First-principles data

Task: estimate the HSE result for a missing O atom with added F near the SiO2/Si(001) interface (model 3) (5.6 Å into the amorphous SiO2 from interface 1) (remark: one site in one model; not checked against measurements).
Answer: binding energy of F relative to a free F atom (positive if bound), charge state 0 before and after binding 4.38 eV, binding energy relative to an isolated F atom with the Fermi level at the Si valence band maximum (positive = bound) 5.40 eV, Eb vs. free F atom (EF at Si midgap, positive if bound) 4.84 eV and binding energy relative to an isolated F atom with the Fermi level at the Si conduction band minimum (positive = bound) 4.38 eV

Q: What does r²SCAN give for F-decorated O vacancy near the interface of amorphous ZrO2 on amorphous Al2O3 (0.6 Å into the amorphous ZrO2 from interface 1) (remark: one site in one model; a lower structure may be missing; not checked against measurements)?
A: The fluorine binding energy (positive when bound, relative to the free atom) for EF at the top of the valence band of amorphous ZrO2 is 3.26 eV and the E_bind of F (isolated-atom reference, positive = stable against loss of the atom), EF at mid-gap of amorphous ZrO2 is 5.26 eV.